* ScPtAl [Pnma]: r2SCAN lightness in the CIE L*a*b* color space 76, CIE a* 0.00, CIELAB b* 2, CIELAB chroma C* 2
* AgMgPO4 [I-4]: r2SCAN electron DOS mass m_de 0.51 mₑ, effective DOS N_c (T = 300 K) 9.1e+18 cm⁻³, energy of the next conduction band above the lowest one 4.89 eV, hole mass 8.2 mₑ, m*_DOS,h 13 mₑ, effective valence band density of states (300 K) 1.2e+21 cm⁻³
* SrAgIn2 [R-3m]: r2SCAN real part of the dielectric function at 633 nm -2.6, imaginary dielectric function ε_2(633 nm) 8.5
* NiRuP [P4/nmm]: r2SCAN volume-normalized absorption cross section of a small nanosphere in water (400–700 nm) 16 μm²/μm³, volume-normalized absorption cross section of a small nanosphere in water (700–1350 nm) 5.3 μm²/μm³